{"compound": "gas-phase oxidative addition Rh(MeCp) + NH3 → RhH(MeCp)(NH2)", "method": "r2SCAN-D4//ωB97X-D3(BJ)", "remark": "the same calculation in ωB97M-V missed its lab check on activation energies", "activation enthalpy at 298 K (from separated reactants, triplet path) [kJ/mol]": -35.4}
{"compound": "the gas-phase reaction CF2CCHC(CF2)OH → CF2CCCCF2 + H2O", "method": "optB88-vdW//PBE0-D3(BJ)", "remark": "the same calculation in ωB97M-V missed its lab check on main-group barriers", "activation enthalpy at 298 K (one step) [kJ/mol]": 309.5}
{"compound": "reaction RhH(CO)₄(g) + Si₂H₆(g) → Rh(SiH₃)(CO)₄(g) + SiH₄(g)", "method": "PBE0-D3(BJ)//ωB97X-D3(BJ)", "remark": "not checked against measurements", "activation enthalpy at 298 K (from separated reactants, singlet path) [kJ/mol]": 184.0}
{"compound": "gas-phase reaction AlMe2(OiPr) + H2O → AlMe(OH)(OiPr) + CH4", "method": "ωB97M-V//PBE0-D3(BJ)", "remark": "not checked against measurements; the reactants first form a complex; the barrier from the reactants' complex may be much higher", "activation enthalpy at 298 K (one step, from separated reactants) [kJ/mol]": -5.9, "Gibbs energy of activation at 298 K and 1 bar (one step, from separated reactants) [kJ/mol]": 40, "Gibbs energy of activation at 500 K and 1 bar (one step, from separated reactants) [kJ/mol]": 71, "Gibbs energy of activation at 700 K and 1 bar (one step, from separated reactants) [kJ/mol]": 102}
{"compound": "the gas-phase abstraction SiH(CH3)3 + OH → SiH(CH2)(CH3)2 + H2O", "method": "CCSD(T)//ωB97X-D3(BJ)", "remark": "the same calculation in ωB97M-V missed its lab check on activation energies", "activation enthalpy at 298 K (from separated reactants, doublet path) [kJ/mol]": 6.2}
{"compound": "the gas-phase ligand exchange MoH2Cp2 + SiH3N(CH3)2 → MoH(N(CH3)2)Cp2 + SiH4", "method": "r2SCAN-D4//ωB97X-D3(BJ)", "remark": "not checked against measurements; part of the path wasn't followed, so the barrier may be higher", "activation enthalpy at 298 K (from separated reactants, singlet path) [kJ/mol]": 212.8}
{"compound": "the gas-phase reaction SiH3Br → SiHBr + H2", "method": "optB88-vdW//PBE0-D3(BJ)", "remark": "the same calculation in ωB97M-V missed its lab check on main-group barriers", "activation enthalpy at 298 K (one step) [kJ/mol]": 231.7}
{"compound": "gas-phase reaction BiBr3 + H2O → BiBr2(OH) + HBr", "method": "ωB97M-V", "remark": "not checked against measurements; the saddle lies below the separated products; the barrier from the reactants' complex may be much higher", "activation enthalpy at 298 K (one step, from separated reactants) [kJ/mol]": 54.6, "Gibbs energy of activation at 298 K and 1 bar (one step, from separated reactants) [kJ/mol]": 96, "Gibbs energy of activation at 500 K and 1 bar (one step, from separated reactants) [kJ/mol]": 125, "Gibbs energy of activation at 700 K and 1 bar (one step, from separated reactants) [kJ/mol]": 153, "activation entropy at 298 K and 1 bar (one step, from separated reactants) [J/(mol K)]": -137}
{"compound": "the gas-phase reaction BH2OCH(CH2N(CH3)2)(CH3) → CH3N(CH3)CH2CHCH2 + BH2OH", "method": "rev-vdW-DF2//PBE0-D3(BJ)", "remark": "the same calculation in ωB97M-V missed its lab check on main-group barriers", "activation enthalpy at 298 K (one step) [kJ/mol]": 231.4}
{"compound": "gas-phase reaction ZnH(OEt) → ZnH(OH) + C2H4", "method": "ωB97M(2)//PBE0-D3(BJ)", "remark": "not checked against measurements", "activation enthalpy at 298 K (one step) [kJ/mol]": 254.2}
{"compound": "the gas-phase oxygen transfer Ir(EtCp) + N2O → IrO(EtCp) + N2", "method": "PW6B95-D3(BJ)//ωB97X-D3(BJ)", "remark": "the same calculation in ωB97M-V missed its lab check on activation energies; strong spin-orbit coupling is left out", "activation enthalpy at 298 K (from separated reactants, triplet path) [kJ/mol]": -123.9}
{"compound": "gas-phase reaction SnCl3(OtBu) → SnCl3(OH) + Me2C=CH2", "method": "CCSD(T)//PBE0-D3(BJ)", "remark": "not checked against measurements", "activation enthalpy at 298 K (one step) [kJ/mol]": 218.8}
{"compound": "the gas-phase reaction AlCl2(NiPr2) → AlCl2(NHiPr) + propene", "method": "ωB97M-V//PBE0-D3(BJ)", "remark": "not checked against measurements", "activation enthalpy at 298 K (one step) [kJ/mol]": 290.2, "Gibbs energy of activation at 298 K and 1 bar (one step) [kJ/mol]": 289, "Gibbs energy of activation at 500 K and 1 bar (one step) [kJ/mol]": 289, "Gibbs energy of activation at 700 K and 1 bar (one step) [kJ/mol]": 288}
{"compound": "homogeneous gas-phase protolytic reaction between WOF₄ and HI producing WOF₃I and HF", "method": "PBE0-D3(BJ)//ωB97X-D3(BJ)", "remark": "the same calculation in ωB97M-V missed its lab check on activation energies", "activation enthalpy at 298 K (from separated reactants, singlet path) [kJ/mol]": 50.5}
{"compound": "bimolecular gas-phase exchange SiH₂Cl₂ + SiH₃N(CH₃)₂ → SiHCl₂N(CH₃)₂ + SiH₄", "method": "PW6B95-D3(BJ)//ωB97X-D3(BJ)", "remark": "not checked against measurements; part of the path wasn't followed, so the barrier may be higher", "activation enthalpy at 298 K (from separated reactants, singlet path) [kJ/mol]": 63.6}
{"compound": "gas-phase reaction Hf(NEt2)(OMe)3 → Hf(NHEt)(OMe)3 + C2H4", "method": "ωB97M(2)//PBE0-D3(BJ)", "remark": "not checked against measurements", "activation enthalpy at 298 K (one step) [kJ/mol]": 275.4}